DFT-PBEsol predicts that cubic BaMg4La (space group F-43m) has a ΔHf of -0.07 eV per atom. DFT-PBEsol gives orthorhombic RuCu3 (space group Cmmm) a ΔHf of 0.18 eV per atom. MS-B86bl gives rhombohedral Mo2CGe (space group R3m) (remark: doubtful: it includes the strain energy of another functional's geometry) a ΔHf of -0.04 eV per atom. DFT-r2SCAN gives HgZn4Te5 (space group I-4m2) a ΔHf of -0.48 eV per atom.